{"formula": "ZrHf₂Se₃Te₃", "sg": "P3m1", "case": "Te-site Cl (Cl(Te)) (site 1 of 3), Cl doping level: 8.33%", "xc": "LDA", "remark": "doubtful", "D(E) averaged from about 0.4 eV below to about 0.4 eV above EF [states/eV per atom]": 0.237}
{"formula": "IrO2", "sg": "P42/mnm", "case": "neutral Ir vacancy, 24-atom cell", "xc": "PBEsol", "D(E) averaged from about 0.4 eV below to about 0.4 eV above EF [states/eV per atom]": 0.540}
{"formula": "Si₃CGe₂", "sg": "I4̄m2", "case": "C-site B (B(C)), 1 of 5 replaced", "xc": "GFN1-xTB (tight binding)", "D(E) averaged from about 0.4 eV below to about 0.4 eV above EF [states/eV per atom]": 0.179}
{"formula": "MoWO₂S₂", "sg": "P6̄m2", "xc": "optB86b-vdW+U", "D(E) averaged from about 0.4 eV below to about 0.4 eV above EF [states/eV per atom]": 0.158}
{"formula": "Ta4CoNi", "sg": "I422", "xc": "PBE", "D(E) averaged from about 0.4 eV below to about 0.4 eV above EF [states/eV per atom]": 0.917, "mixing energy relative to Ta₂Co and Ta₂Ni in the I4/mcm structure [meV per atom]": -3.664}
{"formula": "GeSi₈C₃", "sg": "P3m1", "case": "neutral vacant Si site (Va(Si)) (site 8 of 8), 36-atom host supercell", "xc": "PBE+D3(BJ)", "D(E) averaged from about 0.4 eV below to about 0.4 eV above EF [states/eV per atom]": 0.186}
{"formula": "zincblende Sn₀.₅Ge₀.₅", "xc": "revPBE", "D(E) averaged from about 0.4 eV below to about 0.4 eV above EF [states/eV per atom]": 0.076}
{"formula": "W₂NbC₂N", "sg": "P3m1", "xc": "BLYP", "D(E) averaged from about 0.4 eV below to about 0.4 eV above EF [states/eV per atom]": 0.194}
{"formula": "Al₂CuRu", "sg": "P4/mmm", "xc": "rSCAN", "D(E) averaged from about 0.4 eV below to about 0.4 eV above EF [states/eV per atom]": 0.357}
{"formula": "Ag", "sg": "Fm-3m", "case": "Au substituting for Ag, 1 in 27", "xc": "PBEsol", "remark": "doubtful", "D(E) averaged from about 0.4 eV below to about 0.4 eV above EF [states/eV per atom]": 0.266}
{"formula": "GaB₃N₂P₂", "sg": "Cm", "xc": "PBEsol", "D(E) averaged from about 0.4 eV below to about 0.4 eV above EF [states/eV per atom]": 0.093}
{"formula": "Co7Cu3", "sg": "Amm2", "xc": "PBE", "D(E) averaged from about 0.4 eV below to about 0.4 eV above EF [states/eV per atom]": 0.881, "spin polarisation in the vicinity of the Fermi level [%]": -58.67, "maximum local spin moment [Bohr magnetons]": 1.620}
{"formula": "LiInO", "sg": "P4/mmm", "xc": "LDA", "D(E) averaged from about 0.4 eV below to about 0.4 eV above EF [states/eV per atom]": 0.158}
{"formula": "orthorhombic NiTiSi", "case": "Si-site Al (Al(Si)), 1 of 8 replaced", "xc": "r²SCAN", "D(E) averaged from about 0.4 eV below to about 0.4 eV above EF [states/eV per atom]": 0.524}
{"formula": "CuAl3", "sg": "P4/mmm", "case": "neutral Cu vacancy, 32-atom cell", "xc": "optB86b-vdW", "remark": "doubtful", "D(E) averaged from about 0.4 eV below to about 0.4 eV above EF [states/eV per atom]": 0.367}
{"formula": "WTaSSe₃", "sg": "P3m1", "case": "neutral Se-on-W antisite defect (Se(W)), 24-atom host supercell", "xc": "optB88-vdW", "remark": "doubtful: the cells may differ in a second way, such as a distortion that only some of them made, so their differences needn't come from the stated change", "D(E) averaged from about 0.4 eV below to about 0.4 eV above EF [states/eV per atom]": 0.473}